| formula | symmetry | system | functional | remark | result |
|---|---|---|---|---|---|
| tantalum disilicide | P6222 | Cr solute, Δμi ≤ 0 and vacancy E_f ≥ 0 as the only bounds on the rich limits, no limits from other compounds | PBEsol on r²SCAN geometries | not checked against measurements; this route is in doubt | Q_int (equilibrium, Ta-rich, from the most stable site) 3.78 eV; Q_int (equilibrium, Si-rich, from the most stable site) 5.53 eV |
| zirconium disilicide | Cmcm | Cd solute, Δμi ≤ 0 and vacancy E_f ≥ 0 as the only bounds on the rich limits, no limits from other compounds | PBEsol on r²SCAN geometries | not checked against measurements | Q_int (equilibrium, Zr-rich, from the most stable site) 5.12 eV; Q_int (equilibrium, Si-rich, from the most stable site) 3.98 eV |